Compound; Symmetry; Method; Fractional contribution of intermode tunnelling to κph at T = 300 K from the phonon Boltzmann equation in r2SCAN [%]; κph anisotropy ratio (max/min, 300 K, r2SCAN-BTE); r2SCAN BTE phonon thermal conductivity κph in the direction of poorest heat conduction at 300 K [W/m-K]; Average phonon linewidth-to-frequency ratio at 300 K from the Boltzmann transport equation with r2SCAN [%]; r2SCAN direction-averaged lattice thermal conductivity κL at 300 K [W/m-K]
ZrGeO4; I41/a; Boltzmann equation in r2SCAN; 2.94; 1.59; 9.52; 1.10; 13.3